First-principles data

crystal & case & theory & remark & result \\
\hline
amorphous phase of InGaZnO4 (270 K/ps quench) & O atom (neighbours Ga at 1.84 Å (which has 4 O), In at 2.09 Å (4 O), In at 2.17 Å (5 O); 3.3 Å from the defect) at an O vacancy holding one H (charge 0; as H on metal; the missing O was bonded to 2 In, 1 Ga and 1 Zn; nearest metals In at 2.1 Å, Zn at 2.2 Å, In at 2.3 Å, Ga at 3.2 Å and Ga at 3.4 Å) & r²SCAN & a learned potential made the glass; it may ionize in a larger cell; this form is never the stable one in HSE06 & net s spin on the atom (in its PAW sphere) 0.012 electrons; net p spin on the atom (in its PAW sphere) 0.071 electrons \\
amorphous mixed oxide of indium, gallium and zinc in the atomic proportions 1:4:1 & Ga atom (neighbours O at 1.83, 1.87, 1.88 and 1.90 Å; nearest metal In at 3.11 Å; 6.9 Å from the defect) at an O vacancy holding one H (charge 0; as H on metal; the missing O was bonded to 1 In and 2 Ga; nearest metals Ga at 1.7 Å, Ga at 2.1 Å, In at 3.0 Å, Ga at 3.2 Å and Ga at 3.3 Å) & r²SCAN & a learned potential made the glass; it may ionize in a larger cell; this form is never the stable one in HSE06 & net s spin on the atom (in its PAW sphere) 0.006 electrons; net p spin on the atom (in its PAW sphere) 0.003 electrons; net d spin on the atom (in its PAW sphere) 0.001 electrons \\